Within r²SCAN+rVV10//rev-vdW-DF2, the reaction Ti(CH3)Cp2* → Ti(CH3)(Cp)* + (Cp)* on Si/Ti-terminated Ti5Si3(0001) (remark: the same calculation in rev-vdW-DF2 missed its lab check; run without spin, with rev-vdW-DF2's change with spin added; the program warned about an electronic state; an adsorbate's ring lies on the surface, and has nearly left its metal; an earlier saddle may be higher) is found to have an ETS − EIS, with the adsorbed reactant as initial state of 0.71 eV.
the reaction Al(CH3)2Cl* → Al(CH3)2* + Cl* on Al-terminated θ-CuAl2(001) precovered with 2.2 hfac per nm² (1.83 nm² cell, hfac: hexafluoroacetylacetonate) was studied in harmonic transition-state theory on RPBE//rev-vdW-DF2 (remark: the layer rearranges into a lower form than its reference; the layer has a lower arrangement that the search missed; the surface itself rearranges; counts from the reactant's rearranged layer; the top may be too high, as its layer is in a higher form than the reactant's; the search may have missed a lower arrangement of the layer; may be too fast, as any rise to the separated fragments isn't counted; the reactant is unbound in this method, so this means little), where its log₁₀ of the forward rate constant kf (s⁻¹) at 200 °C equals 4.4, its log₁₀ of the forward rate constant kf (s⁻¹) at 300 °C equals 5.9 and its log₁₀ of the forward rate constant kf (s⁻¹) at 400 °C equals 6.9.
Al-site Sc in α-Al₂O₃ (charge -1, spin 1/2, about C1 symmetry, nucleus: O with 4 Al at 1.85 to 1.98 Å, 3.31 Å from the atom with the most spin) was studied in DFT-HSE06, where its smallest-magnitude principal value of the ¹⁷O hyperfine tensor equals -15.2 MHz, its ¹⁷O A-tensor eigenvalue of intermediate magnitude equals -15.2 MHz, its principal component of A(¹⁷O) with the largest absolute value equals -18.5 MHz and its A_iso^core(¹⁷O) equals 0.39 MHz.
An O atom (neighbours Ga at 1.84 Å (which has 5 O), Ga at 1.93 Å (6 O), Zn at 2.05 Å (4 O), Zn at 2.11 Å (4 O)) in amorphous Ga-Zn oxide (Ga:Zn = 1:2) (defect-free, quenched sample 5, 1 eV broadening, energy scale calibrated to ZnO's measured peak) was studied in LAK with a full core hole on r²SCAN geometries (remark: not checked against measurements; a learned potential made the glass), where its absolute height of the 1st of 4 peaks in the oxygen K-edge absorption spectrum equals 1.29 Mb, its absolute height of the 2nd of 4 peaks in the oxygen K-edge absorption spectrum equals 0.58 Mb, its maximum cross-section of the 3rd of 4 peaks in the O K-edge absorption spectrum equals 0.62 Mb and its σ_peak (O K-edge, peak 4 of 4) equals 0.53 Mb.
Within PBE0-D3(BJ)//ωB97X-D3(BJ), the gas-phase ligand exchange Co(EtCp)2 + AlH3 → CoH(EtCp) + AlH2(EtCp) (remark: not checked against measurements) is found to have an enthalpy of TS 2 of 2 at 298 K relative to the separated reactants, doublet surface of -48.0 kJ/mol.
the (100) surface of α-PbO2-type (Pbcn) TiO2 (with water at a chemical potential of -1.5 eV from a free molecule's energy at 0 K, lowest termination found) was studied in r²SCAN+rVV10 (remark: not checked against measurements), where its θ_H2O equals 3.7 H2O per nm².
Within DD-PBE0 on HSE06 geometries, Ag on a lattice site in C [Fd-3m] (charge +2, spin 1/2, about C3v symmetry, nucleus: C with 4 C at 1.53 to 1.56 Å, 2.55 Å from the atom with the most spin, mean of 6 alike) is found to have a ¹³C isotropic hyperfine parameter a_iso of 5.37 MHz, a dipolar ¹³C hyperfine coupling constant T (A∥ = a_iso + 2T) of 1.33 MHz and a Voronoi spin population of the atom of 0.009 electrons.
Within harmonic transition-state theory on rev-vdW-DF2, the dissociation of adsorbed cyclo[CH₂CHCHCHCHCH] into adsorbed C₆H₆ and H on the Ir(100) surface (remark: this method missed its lab check on barriers) is found to have a log₁₀ of the forward rate constant kf (s⁻¹) at 200 °C of 7.9, a log₁₀ of the forward rate constant kf (s⁻¹) at 300 °C of 8.9, a log₁₀ of the forward rate constant kf (s⁻¹) at 400 °C of 9.5 and a log₁₀(k_−1/s⁻¹), reverse step, per site with θ = 1 for each reacting adsorbate, T = 300 °C of 1.5.
*NH₂N → *NHN + *H over Rh(100) was studied in RPBE//rev-vdW-DF2, where its ETS − EIS, with the adsorbed reactant as initial state equals 0.86 eV.
a single Cl adatom on 4% biaxially tensile-strained freestanding monolayer 2H-WS₂ was studied in dielectric-dependent range-separated hybrid r²SCAN (remark: such values missed their lab check), where its (0/+1) charge transition level above the VBM equals 0.33 eV, its (0/+1) charge transition level below the CBM equals 1.58 eV, its ε(+1/0) vs. vacuum equals -5.83 eV, its (−1/0) charge transition level above the VBM equals 1.32 eV, its (−1/0) charge transition level below the CBM equals 0.59 eV and its ε(0/-1) vs. vacuum equals -4.85 eV.
A C atom (in C6H7; bonded to H and 2 C, and to Al of the surface; one of 4 alike) of reacted Pt(MeCp)Me3 (split into C3H9Pt (on Al) and C6H7 (on Al)) on bare Al(111) (coverage 0.91 per nm²) was studied in RPBE ΔSCF on r²SCAN+rVV10 geometries (remark: not checked against measurements; other products may be lower), where its core-level C 1s binding-energy shift (relative to C bonded to H, 2 C and Pt in gaseous Pt(MeCp)Me3, a mean over 4 such atoms, after adding the adsorbate-free surface's work function) equals -1.22 eV.
An O atom (neighbours Zn at 1.97 Å (which has 4 O), Zn at 2.03 Å (4 O), In at 2.11 Å (5 O), In at 2.31 Å (6 O); 2.23 Å from the defect) at an O vacancy (charge +2; the missing O was bonded to 2 In and 2 Zn; nearest metals Zn at 1.7 Å, In at 2.2 Å, In at 2.3 Å, Zn at 2.9 Å and Zn at 3.2 Å) in amorphous indium zinc oxide with an atomic In:Zn ratio of 1:2 (1 eV broadening, energy scale calibrated to ZnO's measured peak) was studied in LAK with a full core hole on r²SCAN geometries (remark: such values missed their lab check; a learned potential made the glass), where its O K-edge onset energy (σ = 0.25 Mb) equals 531.74 eV, its centroid energy of the O K-edge absorption spectrum between 528 and 548 eV equals 538.25 eV, its O K-edge XAS peak position (1st of 4 peaks) equals 534.0 eV, its O K-edge XAS peak position (peak 2 of 4) equals 537.8 eV, its O K-edge absorption peak energy (3rd of 4 peaks) equals 543.0 eV and its oxygen K-edge absorption peak energy (4th of 4 peaks) equals 546.2 eV.
Within DFT-r2SCAN, the recoil ejection of HfF from the surface of m-HfO₂(001), bare and reconstructed, then with O replaced by 2 F at 0.9 per nm² (kick along the outward normal to the group HfF as a whole with ligands that it shared with its neighbours, which has 5 Hf-O and 1 F-Hf bonds to the surface and whose Hf lies 1.20 Å below the highest atom, 1.06 nm² cell at 0 K) is found to have an average Bader charge on the bonded O neighbours prior to recoil of -1.28 e.
An O atom (bonded to 4 In; 3.50 Å from the defect) at an O vacancy holding one H (charge -1; as H on metal; the missing O was bonded to 2 In and 1 Zn; nearest metals In at 1.4 Å, In at 2.0 Å, Zn at 3.1 Å, Zn at 3.2 Å and In at 3.7 Å) in amorphous indium zinc oxide with an atomic In:Zn ratio of 2:1 was studied in LAK on r²SCAN geometries (remark: such values missed their lab check; a learned potential made the glass; metals trap two of the electrons, and in HSE06 such forms are almost never as stable as charge +1; includes a lasting rearrangement of the glass), where its ¹⁷O quadrupole coupling C_Q (eQV_zz/h) equals 0.73 MHz.
the reaction MoH2Cp2* → MoHCp2* + H* on Mo(110) was studied in harmonic transition-state theory on rev-vdW-DF2 (remark: this method missed its lab check on barriers; an adsorbate's ring lies on the surface, and has nearly left its metal; it probably has a faster way to split), where its log₁₀ of the forward rate constant kf (s⁻¹) at 200 °C equals 12.2, its log₁₀ of the forward rate constant kf (s⁻¹) at 300 °C equals 12.3, its log₁₀ of the forward rate constant kf (s⁻¹) at 400 °C equals 12.5 and its log₁₀(k_−1/s⁻¹), reverse step, per site with θ = 1 for each reacting adsorbate, T = 300 °C equals 10.3.
the aqueous conversion of [Sn(C2H3O2)2(H2O)2] (distorted seesaw, singlet, ligand bound by 2 carboxyl O) to [Sn(C2H3O2)2] (pyramidal, with the ion at the apex, singlet, ligand bound by 4 carboxyl O) (balanced by liquid water; ligand, in any protonation state: acetate) was studied in ωB97M-V/SMD//B3LYP-D4 with no outer waters (remark: not checked against measurements), where its ΔG° at 25 °C equals -15.4 kJ/mol.